Fr2NaFeCl6(110) slab [Fm-3m], t_film = 7.3 Å by HSE06 -> electron affinity (EA) 4.23 eV
BaCaTe4(100) slab [P4/nbm], t_film = 3.4 Å by r²SCAN -> electron affinity (EA) 3.67 eV
In3AsSSe2(100) slab [Pmn21], t_film = 8.2 Å by HSE06 -> electron affinity (EA) 4.21 eV
Re2S3Se [P-1], nanosheet, 2 layers thick by N12-SX -> electron affinity (EA) 4.25 eV
HfSnO4 [P2/c], (001) surface, 10.5 Å film by mTASK -> electron affinity (EA) 2.62 eV
K4NaAt5(11-20) slab [R-3m], t_film = 5.0 Å by HSEsol -> electron affinity (EA) 2.06 eV
SrCaO2(110) slab [P4/mmm], t_film = 17.4 Å by LDA -> electron affinity (EA) 0.42 eV
KTlCl2(110) slab [Fm-3m], t_film = 10.6 Å by HSE06 -> electron affinity (EA) 1.60 eV
Al3PAs2 [I-4m2], (100) surface, 7.9 Å film by TASK -> electron affinity (EA) 3.88 eV
SrMg2As2 [P-3m1], (11-20) surface, 8.8 Å film by PBEsol -> electron affinity (EA) 3.08 eV
Mg2ZnS2Se [Cmc21], (110) surface, 12.0 Å film by vdW-DF-cx -> electron affinity (EA) 3.32 eV
Pb5S4Se(110) slab [I4/m], t_film = 13.3 Å by PBEsol -> electron affinity (EA) 3.57 eV
Mg2BN2Br, slab cut parallel to the (010) plane, approx. thickness 10 Å, Al instead of the outermost B by HSE06 -> electron affinity (EA) 2.81 eV
SrGe2As2 [R-3m], nanosheet, 2 layers thick by rev-vdW-DF2 -> electron affinity (EA) 4.14 eV
HgSbAs [P3m1], (11-20) surface, 4.0 Å film by HSE06 -> electron affinity (EA) 4.29 eV
KZnP(11-20) slab [P-6m2], t_film = 10.1 Å by r²SCAN -> electron affinity (EA) 2.30 eV
In4GaNAs4(100) slab [I-4], t_film = 4.5 Å by HSE06 -> electron affinity (EA) 4.31 eV
K2BeO2(010) slab [P21/c], t_film = 11.5 Å by PBEsol -> electron affinity (EA) 1.33 eV
BaGaAlTe4, slab cut parallel to the (100) plane, film thickness ~8 Å, plane indexed on the ordered lattice by PBEsol -> electron affinity (EA) 3.83 eV
niobium oxide arsenate (NbAsO5) [P4/n], (100) surface plane, t_film = 13.2 Å by r²SCAN -> electron affinity (EA) 5.41 eV
molybdenum nitride trichloride (MoNCl3) [P-1], nanosheet, 2 layers thick by N12 -> electron affinity (EA) 5.93 eV
HgPb2Br4(110) slab [C2/m], t_film = 8.4 Å by HSE06 -> electron affinity (EA) 3.11 eV
Mg2CdZnO4(100) slab [I-42m], t_film = 9.4 Å by r²SCAN -> electron affinity (EA) 5.96 eV
In3Ga2As4Sb(11-20) slab [R3m], t_film = 8.5 Å by r²SCAN -> electron affinity (EA) 3.87 eV
half-Heusler ScNiBi(110) slab, t_film = 8.7 Å by HSE06 -> electron affinity (EA) 3.40 eV
CaCuBi(010) slab [Pnma], t_film = 4.6 Å by r²SCAN -> electron affinity (EA) 2.84 eV
RbCaSb, slab cut parallel to the (100) plane, with a thickness of about 11 Å by vdW-DF3-opt2 -> electron affinity (EA) 2.61 eV
InAl3As3Sb(010) slab [Cm], t_film = 4.2 Å by HISS -> electron affinity (EA) 3.50 eV
InTaO3(010) slab [C2/m], t_film = 8.3 Å by r²SCAN -> electron affinity (EA) 2.76 eV
zirconium(IV) nitride (Zr3N4) [R-3m], (11-20) surface plane, t_film = 5.1 Å by HSE06 -> electron affinity (EA) 2.10 eV
Cs2KI3(11-20) slab [P-3m1], t_film = 7.9 Å by r²SCAN -> electron affinity (EA) 1.29 eV
SrInAlTe4, (100) film, about 12 Å thick (on the ordered crystal's own axes) by PBEsol -> electron affinity (EA) 4.38 eV